Simulation summary

Compound & Symmetry & Functional & Result \\
\hline
Sc6SnGe2S3 & C2/m, No. 12 & r2SCAN & shortest Sc–S distance 2.61 Å; shortest Sc–Ge distance 2.70 Å; shortest Sc–Sn distance 2.83 Å \\
SrAc2H4S2 & I4/mmm, No. 139 & r2SCAN & calculated Eg^dir 2.38 eV; calculated band gap including spin-orbit coupling 1.71 eV \\
NiCoVS4 & Imma & r2SCAN & calculated band gap 0.00 eV \\
Y5IrPd4 & P4/mmm, No. 123 & r2SCAN & avg. Bader vol. (Y) 15.1 Å^3; avg. Bader vol. (Ir) 27.9 Å^3; avg. Bader vol. (Pd) 26.9 Å^3 \\